Calculated properties

Formula	Space group	System	Functional	Remark	Ballistic electrical conductance per unit width with a rigid -0.2 eV shift of the Fermi level [G₀/nm]	Ballistic electrical conductance per unit width with a rigid -0.1 eV shift of the Fermi level [G₀/nm]	Ballistic electrical conductance per unit width with a rigid +0.1 eV shift of the Fermi level [G₀/nm]	Ballistic electrical conductance per unit width with a rigid +0.2 eV shift of the Fermi level [G₀/nm]
CuAl2	#140	substrate-free layer, 3.11 nm thick, parallel to the (110) plane, 29 atomic planes, both surfaces truncated at the Al plane 1.35 Å above the next Al plane, ordered array of 4.9 O adatoms per nm² on the upper surface, current in the [1-1-1] direction at 300 K	RPBE on rescaled r²SCAN geometries	not checked against measurements	25.4	26.5	24.9	24.2